Calculated properties

Task: estimate the r²SCAN result for interstitial molecular O2 in amorphous In-Ga-Zn-O with In:Ga:Zn of 2:1:3 (charge -2, as a peroxide ion, with O bonded to In at 2.17 Å, In at 2.22 Å, and O bonded to Zn at 1.93 Å, In at 2.16 Å) (remark: a learned potential made the glass).
Answer: distance between the two bonded oxygen atoms 1.477 Å, highest harmonic LVM wavenumber of the defect in a rigid host 892 cm^-1 and average partial charge of that oxygen from Bader analysis -0.70 e